According to r2SCAN, La2Ir4ZnGa3 (P-4m2) has a calculated band gap with spin-orbit coupling of 0.00 eV.

At the r2SCAN level, CoPt4 (I4/m) shows an electrons per atom (filled shells, Co 3d) of 7.6, a band centre from the Fermi level (filled shells, Co 3d) of -2.68 eV, an electrons per atom (filled shells, Pt 5d) of 9.0 and a band centre from the Fermi level (filled shells, Pt 5d) of -3.55 eV.